tetragonal Y5Ru4Ga (P4/mmm) | HSE (remark: doubtful) | density of states within about 0.2 eV of the Fermi level 0.502 states/eV per atom
orthorhombic Ba4Ru3O10 (Cmce), Cl on the O site (site 1 of 4), 1 in every 20 substituted | HSE | net spin moment of the cell 7 μB | largest spin moment on one atom 1.274 μB
AlPSe3 (R3), sheet, 1 layer | r2SCAN+D3(BJ) (remark: doubtful) | electron affinity 3.72 eV
monoclinic Rh3Bi2Se2 (C2/m) | r²SCAN | formation energy -0.37 eV/atom
hexagonal TiCu2 (P6/mmm), Nb on the Ti site, 1 in every 9 substituted | r²SCAN | density of states within about 0.4 eV of the Fermi level 0.605 states/eV per atom
triclinic NbSe2IBr (P-1), two-dimensional crystal, 1L | r2SCAN+rVV10 | mean electron effective mass 0.84 m_e
tetragonal In2PBi (I-42d), neutral vacancy on the P sublattice, 32-atom supercell, elemental reference states | MACE-MPA-0+D3(BJ) (machine-learned potential) | formation energy 1.01 eV
monoclinic Ru2RhCo2Al5 (Pm) | WC | density of states within about 0.4 eV of the Fermi level 0.521 states/eV per atom
rhombohedral SnZnSSe (R3m), two-dimensional crystal, 1L | HSE06@PBE (remark: doubtful) | electron affinity 3.69 eV
monoclinic La4Pd2Sn5 (C2/m), Y on the La site (15-fold site), 1 in every 12 substituted | GGA-PBEsol | substitution energy 0.24 eV
tetragonal MoNi2Al(110) surface (P4/mmm), slab thickness = 3.8 Å | WC (remark: doubtful: it includes the strain energy of another functional's geometry) | surface energy 2.18 J/m2
B2 TiRu (Pm-3m), Cu substituting for Ti, 25% Cu | MS2 | density of states within about 0.4 eV of the Fermi level 0.662 states/eV per atom